At the DFT-r2SCAN level, Cd6S2SeTe3 (space group P3m1) shows a formation energy of -0.6 eV per atom. According to DFT-PBEsol, Zr4GeC2Se (space group P-6m2) has a calculated energy band gap of 0.0 eV. According to DFT-r2SCAN, GaCoF6 (space group R-3) (remark: doubtful: two programs disagree under PBEsol) has a lattice parameter c of 13.23 Å and a nearest-neighbor distance averaged over all atoms of 1.899 Å. At the rev-vdW-DF2 level, PtTa2S4Se2 (space group C2/m) shows a volume of 20 Å3/atom. At the CAM-B3LYP level, Rb2CdGeTe4 (space group I-42m) (on the lattice of Cs2CdGeTe4) shows a calculated energy band gap of 4.2 eV. At the HSE06+BSE level, HAlTeO5 (space group C2/c) shows a ground-state direct-exciton binding energy of 0.975 eV and an index of refraction at 589 nm (excitons included) of 1.885. According to r2SCAN-L, IrPdGe2Si2 (space group R-3m) has a density of states within about 0.2 eV of the Fermi energy of 0.254 states/eV per atom. At the rVV10 level, TaW3Se7Te (space group P3m1) shows a volume of 22 Å3/atom. According to HSE03, Hf3Sc2In3 (space group Immm) has a density of states within about 0.2 eV of the Fermi energy of 0.460 states/eV per atom. According to DFT-PBEsol, CrAg3 (space group I4/mmm) has a density of states within about 0.4 eV of the Fermi energy of 0.316 states/eV per atom, a G_VRH of 44.53 GPa, an aggregate Young's modulus Y (VRH) of 118.4 GPa, a largest atomic spin magnetic moment of 3.780 μ_B, a Poisson's ratio (Voigt–Reuss–Hill average) of 0.329 and a polycrystalline P-wave velocity of 4.274 km s⁻¹. According to MACE-MPA-0+D3(BJ) (machine-learned potential), SrCa3SiGe (space group P1) has a G_VRH of 22.66 GPa, an aggregate Young's modulus Y (VRH) of 56.86 GPa, a highest Gamma-point phonon wavenumber of the calculated cell of 261.5 cm⁻¹, an energy per atom referenced to the Pm atomic arrangement of 0.114 meV atom⁻¹, a Poisson's ratio (Voigt–Reuss–Hill average) of 0.255 and a polycrystalline P-wave velocity of 4.723 km s⁻¹. According to PBEsol+DMFT, ScRhGa (space group Pnma) has a largest paramagnetic-state d-shell local moment at long times of 0.024 μ_B, a maximum instantaneous local moment of a d shell of 1.179 μ_B and a quasiparticle mass renormalization of 1.024. At the MS-B86bl level, Fe4IrAl5 (space group P4/mmm) shows a magnetic moment of 0.3 μB per atom. According to PET-OMat-S (machine-learned potential), Pt5CuSi (space group P4/mmm) has an elastic stiffness constant C44 of 72.57 GPa, a Poisson's ratio (Voigt–Reuss–Hill average) of 0.358, a polycrystalline P-wave velocity of 4.258 km s⁻¹, a transverse sound velocity vt of the polycrystalline aggregate of 2.003 km s⁻¹ and a θD^el of 270.5 K. At the PET-MAD-S 1.6 (machine-learned potential) level, SnGe3Si10 (space group R3m) shows a volume of 22 Å3/atom. At the MACE-MPA-0 (machine-learned potential) level, Y6HgIn5 (space group Cmmm) (remark: without LO-TO splitting) shows a highest-frequency Γ mode without LO–TO splitting of 152 cm⁻¹.